Simulation summary

* rutile CrO2 (space group P42/mnm): r2SCAN+U ΔHf -2.1 eV/atom; vs experiment: formation enthalpy = -598 kJ/mol (298 K)
* double perovskite Sr2CoTeO6: r2SCAN+U and HSE06 high-frequency relative permittivity 3.78, ionic dielectric constant 10.9, refraction index 1.95, birefringence magnitude 0.007, sub-bandgap reflectance 0.103, electronic polarizability 14.5 Å³ per formula unit